Computed values

Formula	Symmetry	Functional	Result
ordered Cs<sub>1.5</sub>Na<sub>0.5</sub>Pb<sub>4</sub>O<sub>9</sub>	P2/m	r2SCAN+rVV10	E<sub>f</sub> -1.17 eV/atom
RuVO<sub>4</sub>	I4<sub>1</sub>md	r2SCAN+U	spin polarisation of the current along its most favourable direction 0.0 %; largest altermagnetic band splitting 0.00 eV; mean altermagnetic band splitting 0.000 eV; energy of the lowest non-altermagnetic order relative to the lowest altermagnetic order -7.1 meV per magnetic atom